Computed values

Compound, Symmetry, System, Functional, Remark, Result
low quartz (SiO2), -, "Mg_Si–Mg_Si pair, charge -1, spin 1/2, about C1 symmetry, nucleus: Si with 4 O at 1.60 to 1.70 Å, 2.63 Å from the atom with the most spin", HSE06 hybrid DFT, the isotropic part lacks core polarization, Fermi-contact hyperfine coupling a for silicon-29 9.38 MHz; anisotropic ²⁹Si hyperfine constant b (A∥ = a + 2b) -0.72 MHz
"Si dangling bond (backed by one Ge, one O and one Si) with added SH near the interface of HfO2/SiO2 on Si0.5Ge0.5(001) strained to Si", -, "0.6 Å from interface 1 into the Si0.5Ge0.5, whose upper (001) face abuts SiO2", HSE06 hybrid DFT, "one site in one model; the site was built around H, so may be tight; a lower structure may be missing; not checked against measurements", "passivation reaction energy (negative if exothermic) exchanging atoms with orthorhombic S8 and H2 molecules (Fermi level at mid-gap of Si0.5Ge0.5) -1.41 eV; passivation reaction energy (negative if exothermic) from H2S, releasing 1/2 H2, Fermi level at mid-gap of Si0.5Ge0.5 -0.98 eV"
zircon (ZrSiO4), -, "point defect Y_Zr, net charge -1 e", r2SCAN meta-GGA, "such values missed their lab check, which had only other elements", average change in zirconium 3d binding energy from its perfect-crystal value for 4 atoms 3.6 Å from the defect center (initial-state approximation) -0.32 eV
reaction Zr(CH3O)(MeCp)2(CH3)* → Zr(CH3O)(MeCp)(CH3)* + (MeCp)* on Al-terminated D023-ZrAl3(110), -, -, rev-vdW-DF2, this method missed its lab check; the saddle is mainly another motion than the bond's breaking, activation energy from the adsorbed reactant 0.85 eV; transition-state energy relative to the gas-phase reactant -0.45 eV
theta-Al2O3, C2/m, "Mg on Al's site next to Si on Al's site, charge -1, spin 1/2, on the Al site with 4 O at a mean 1.77 Å and the Al site with 6 O at a mean 1.93 Å, about C1 symmetry, nucleus: Al with 4 O at 1.77 to 1.82 Å, 2.56 Å from the atom with the most spin", HSE06 hybrid DFT, this charge is never the stable one, ²⁷Al nuclear quadrupole coupling constant (NQCC) 5.40 MHz; quadrupolar asymmetry parameter ηQ 0.63; integrated spin magnetization in the atom's Voronoi volume 0.160 electrons; site-projected net spin of s character (PAW sphere) 0.014 electrons; local p-channel spin population (PAW-sphere projection) 0.028 electrons; Nd↑ − Nd↓ in the atom's PAW sphere 0.017 electrons
monoclinic Ga2O3, -, "Zn_Ga–Zn_Ga pair, energetically preferred configuration in each charge state", HSE06 hybrid DFT, the supercell may bias an open shell's anisotropy; not checked against measurements, "lowest eigenvalue of the elastic dipole tensor in charge state -1, with the Fermi level at the VBM (positive for lattice expansion) 6.3 eV; elastic dipole P_mid (intermediate eigenvalue, positive for outward expansion of the crystal), charge -1, EF = VBM 6.7 eV; largest principal elastic dipole component, q = -1, Fermi level referenced to and set at the VBM (positive sign for lattice dilation) 9.5 eV"
diamond-cubic Ge, -, "V_Ge–Ga_Ge pair, at the measured lattice, charge 0, spin 1/2, about Cs symmetry, nucleus: Ge with 3 Ge at 2.47 to 2.48 Å, with the most spin", DD-PBE0 on HSE06 geometries, sensitive to the k-mesh, integrated spin magnetization in the atom's Voronoi volume 0.300 electrons
CoCl2(10-14) with one added CoCl2 unit, -, "reaction Co* + 2 Cl* + 2 Hhfac(g) → Co(hfac)2(g) + 2 HCl(g) at the added Co atom (originally bonded to 4 Cl), 1.49 nm² cell", RPBE//r2SCAN+rVV10, r2SCAN+rVV10 missed its lab check on which materials etch; another spin state is close in energy; its electronic state is in doubt, overall reaction energy per removed atom 0.04 eV
bare Mo(110), -, "Hf atom (bonded to O, H and 11 C, and to Mo of the surface) of intact adsorbed Hf(MeCp)2Me(OMe), coverage 0.65 per nm²", r2SCAN+rVV10, "partly dissociated, with a bond stretched by over 18%; at best metastable, as a reacted form is lower", Hf-O bond distance 2.08 Å; Hf-H bond distance 2.22 Å; smallest bonded Hf–C distance 2.49 Å; max. Hf-C bond distance 2.74 Å; r(Hf_ads–Mo_surf) 3.02 Å; z coordinate relative to the highest non-hydrogen atom of the slab without adsorbate 3.0 Å
"B/P co-doped amorphous silica (3 B and 2 P per 14 Si, Si28B6P4O75 supercell)", -, "reaction Si-O + CH3OH → Si-OCH3 + H-O of one molecule with one Si-O bond, for a single site chosen for its low-energy transition state, bond length 1.63 Å, the Si under attack bound to 4 O and the departing O to 1 P and 1 Si at 151° to that bond", PBE0-D3(BJ) on r2SCAN+rVV10 geometries, "barely checked against measurements; the glass is a bond-switching model; probably about 0.2 eV too low, to judge by coupled cluster on molecules", TS energy (relative to the isolated molecule and bare glass) 0.27 eV; activation barrier ΔE‡ referenced to the molecule's most stable precursor state at the bond 0.82 eV
amorphous In-Zn oxide (In:Zn = 1:2), -, "Zn atom (bonded to 5 O; 3.86 Å from the defect) at interstitial H (charge -1; as H on metal; nearest metals Zn at 1.6 Å, In at 1.9 Å, Zn at 2.1 Å, Zn at 2.6 Å and Zn at 3.2 Å)", r2SCAN meta-GGA, such values missed their lab check; a learned potential made the glass; usually not the lowest form at this charge, ⁶⁷Zn quadrupolar coupling constant C_Q -29.2 MHz; ηQ 0.21
"O2 adsorbed on hydroxylated m-ZrO2(001), 7.5 bridging OH nm⁻²", -, 0.93 intact molecules per nm², HSE06-D3//r2SCAN+rVV10, not checked against measurements, "E_slab+ads − E_slab − E_ads,free -0.14 eV"
4H-SiC, P63mc, "O on C's site next to S on C's site, in its lowest form at each charge", r2SCAN meta-GGA, not checked against measurements, "lowest eigenvalue of the elastic dipole tensor in charge state +1, with the Fermi level at the VBM (positive for lattice expansion) 7.3 eV; elastic dipole P_mid (intermediate eigenvalue, positive for outward expansion of the crystal), charge +1, EF = VBM 11.8 eV; largest principal elastic dipole component, q = +1, Fermi level referenced to and set at the VBM (positive sign for lattice dilation) 31.1 eV"
IrSi, "Pnma, no. 62", "MnP structure with b < a < c, sheared on the (101) plane in the [010] direction, remaining stresses relaxed to zero", r2SCAN meta-GGA, -, "bond distance r_Ir–Si (bond with the largest elongation, shear strain 0%) 2.554 Å; bond distance r_Ir–Si (bond with the largest elongation, shear strain 1.4%) 2.575 Å; bond distance r_Ir–Si (bond with the largest elongation, shear strain 3.5%) 2.613 Å; bond distance r_Ir–Si (bond with the largest elongation, shear strain 7%) 2.698 Å; bond distance r_Ir–Si (bond with the largest elongation, shear strain 10.5%) 2.829 Å; bond distance r_Ir–Si (bond with the largest elongation, shear strain 14%) 2.991 Å"
clean W(110) surface, -, "surface W atom (bonded to 10 W, and to 2 C of the adsorbate; 0.1 Å below the adsorbate-free surface's top heavy atom) beside intact adsorbed hexafluorobutadiene, 0.88 nm⁻² coverage", r2SCAN on r2SCAN+rVV10 geometries, "at best metastable, as a reacted form is lower", "net Bader charge of the tungsten atom in the ground state 0.23 e; QTAIM charge of W in the presence of the core hole, including the hole's charge -0.37 e"
HfO2 in the tetragonal P42/nmc structure with Se substituted on 1.56% of the anion sites, -, fully relaxed Hf32O63Se supercell, DFT-LDA, "not checked against measurements; the tetragonal cell is distorted, and is tetragonal only on average", shortest pseudocubic lattice parameter 5.040 Å; intermediate-length cell edge in the pseudocubic setting 5.069 Å; maximum pseudocubic lattice parameter 5.181 Å
tetragonal TiSrO3, "I4/mcm, no. 140", "point defect Pt_Ti, charge +1, spin 1/2, about C1 symmetry, nucleus: O with 1 Pt at 1.95 Å, 1 Ti at 2.01 Å and 2 Sr at 2.65 to 2.69 Å, 1.95 Å from the atom with the most spin", HSE06 hybrid DFT, some of the distortion may be the host's own, isotropic hyperfine parameter a for ¹⁷O -6.04 MHz; ¹⁷O dipolar hyperfine coupling T (A∥ = a_iso + 2T) -15.0 MHz; CQ(¹⁷O) -6.96 MHz; quadrupolar asymmetry parameter ηQ 0.39; integrated spin magnetization in the atom's Voronoi volume 0.089 electrons; site-projected net spin of s character (PAW sphere) 0.001 electrons
zircon-type HfSiO4, -, "V_O–Al_Si pair, energetically preferred configuration in each charge state", r2SCAN meta-GGA, the pair may not be bound; not checked against measurements, "lowest eigenvalue of the elastic dipole tensor in charge state -1, with the Fermi level at the VBM (positive for lattice expansion) -2.3 eV; elastic dipole P_mid (intermediate eigenvalue, positive for outward expansion of the crystal), charge -1, EF = VBM 1.6 eV; largest principal elastic dipole component, q = -1, Fermi level referenced to and set at the VBM (positive sign for lattice dilation) 5.7 eV"
the gas-phase dissociation InCp3⁻ (rearranged) → InCp2⁻ + Cp, -, -, ωB97M-V//ωB97X-D3(BJ), not checked against measurements, dissociation energy at 0 K 0.46 eV
bare Rh(111), -, "ordered monolayer of the alcohol C4H10O (R-OH → RO* + ½ H2, R = butyl), 4.02 molecules per nm², 1 per cell", rev-vdW-DF2, -, "N_gauche in the tails 0 per cell; average number of bonds between adsorbate and surface, Nb 3 per molecule; average O–Rh bond length (molecule–surface) 2.13 Å"
regular As-As bond near the Al2O3/As-terminated In0.5Ga0.5As(001) interface, -, "1.2 Å into the In0.5Ga0.5As from interface 1, the upper As-terminated (001) face of In0.5Ga0.5As against Al2O3, total charge 0, reaction: among the atoms of As-As + NH3, a step that breaks As-Al, O-Al and N-H and forms As-H", HISS, one path at one site in one model; the reactants have a lower arrangement; the products have a lower arrangement; not checked against measurements, energy change of the reaction (products minus reactants) 0.19 eV
"HBr-covered GaAs(110) (8.9 HBr/nm², initially bare)", -, "reaction HBr(g) → HBr(surface, split or whole), periodic surface cell, 1.35 nm² in area", rev-vdW-DF2//r2SCAN+rVV10, "r2SCAN+rVV10 missed its lab check on metals; a rebuilt layer, which a real surface needn't reach", average ΔE of reaction over the coverage range from zero to the present coverage -0.94 eV; interval-averaged reaction energy (coverage from 6.7/nm² to the current coverage) -0.71 eV
phosphorus in place of an tantalum atom in amorphous Ta50Si20N30, -, unweighted average over sites, r2SCAN meta-GGA, not checked against measurements; a learned potential made the glass; some hops don't start from their lowest state; sites were chosen for an easy hop of the host's atom, migration barrier into a neighboring Ta vacancy 0.41 eV
the reactant complex of the gas-phase ligand exchange Sn(CH3)Cl3 + Al(CH3)3 → Sn(CH3)2Cl2 + Al(CH3)2Cl, -, singlet, PBE0-D3(BJ)//ωB97X-D3(BJ), not checked against measurements, H − H(separated reactants) at 298 K -33.3 kJ mol⁻¹
freestanding (001)-oriented monoclinic HfO2 (P21/c) thin film with a thickness of 2 cation layers, -, "exchange of one O for 2 F on both faces, 2 per face per 26 Å² cell", r2SCAN+rVV10, not checked against measurements; the bare film is only metastable, "E_sub per substitution of 2 F for one O on the pristine slab, using HF and producing H2O (negative when energetically favoured) -2.653 eV; ionisation energy minus that of the adsorbate-free film (taken from the bulk valence band edge, mean of both sides) 2.23 eV"
"initially bare CoSi2(111), ending in a Si-Co-Si trilayer, after adsorbing 3.6 N per nm²", -, 1.10 nm² cell, r2SCAN+rVV10, "a rebuilt layer, which a real surface needn't reach; from a provisional projection; this coverage is unstable against its neighbours, or a lower structure was missed", "back-bond strength as mean ICOHP before modification, Si–Co bonds that stay intact at surface Si bonding to 1 added N -1.95 eV; average Si-Co back-bond ICOHP after surface modification (unbroken bonds, surface Si with 1 added N) -1.65 eV"
Nb4N3, I4/mmm, "Zn on Nb's site, the lowest of the inequivalent sites", r2SCAN meta-GGA, not checked against measurements, "defect formation energy of dissolved Zn, chemical potentials fixed by bulk Zn and bulk Nb 2.17 eV"
"fully H-terminated diamond(111), one H per top-layer C", -, "C atom (in C2H5Zn; bonded to 3 H and C) of the adsorbed product of the step C-H* + ZnEt2 → C-ZnEt* + C2H6, 1.14 nm⁻² coverage", r2SCAN ΔSCF on r2SCAN+rVV10 geometries, not checked against measurements; the product may have lower forms, C 1s CLS referenced to C bonded to 3 H and C in the free ZnEt2 molecule -1.33 eV; initial-state part of the C 1s shift (relative to C bonded to 3 H and C in gaseous ZnEt2) -0.18 eV; relaxation (final-state) contribution to the C 1s core-level shift relative to C bonded to 3 H and C in gaseous Zn(C2H5)2 -1.15 eV
amorphous Ga-Zn oxide (Ga:Zn = 1:5), -, "O atom (neighbours Ga at 1.90 Å (which has 4 O), Zn at 1.96 Å (4 O), Zn at 1.98 Å (4 O), Zn at 2.36 Å (5 O)), defect-free, quenched sample 4, 1 eV broadening, energy scale calibrated to ZnO's measured peak", LAK with a full core hole on r2SCAN geometries, not checked against measurements; a learned potential made the glass, O K-edge absorption intensity at the top of peak 1 of 2 (as a cross section) 1.07 Mb; oxygen K-edge photoabsorption cross section at peak 2 of 2 0.44 Mb
gaseous SiCl2(py), -, name: dichloro(pyridine)silicon, G0W0@ωB97X-D3(BJ)//ωB97X-D3(BJ), -, "binding energy of the occupied level numbered 7 from the HOMO, degenerate sets counted once 12.7 eV; binding energy of the occupied level numbered 8 from the HOMO, degenerate sets counted once 12.9 eV; binding energy of the occupied level numbered 9 from the HOMO, degenerate sets counted once 14.3 eV; binding energy of the occupied level numbered 10 from the HOMO, degenerate sets counted once 14.9 eV; binding energy of the occupied level numbered 11 from the HOMO, degenerate sets counted once 15.2 eV; binding energy of the occupied level numbered 12 from the HOMO, degenerate sets counted once 16.2 eV"
pristine (010) facet of Pnma NiSi (smallest lattice constant b), -, "C atom (bonded to H and 2 C, and to Si of the surface; one of 2 alike) of intact adsorbed CpH, 0.89 nm⁻² coverage", r2SCAN on r2SCAN+rVV10 geometries, "the thin slab distorts; the surface is metastable, as it has a lower form", "net Bader charge of the carbon atom in the ground state -0.66 e; QTAIM charge of C in the presence of the core hole, including the hole's charge -1.32 e; Bader electrons gained by the adsorbate upon core-hole creation (overestimates the charge transfer) 0.54; range of initial-state C 1s core-level shifts among like atoms (max − min) 0.15 eV"
TiB2, "P6/mmm, no. 191", interstitial zinc diffusion, r2SCAN meta-GGA, not checked against measurements; may not be converged with the cell's size, "solution energy at the highest saddle point, relative to bulk Zn 10.80 eV"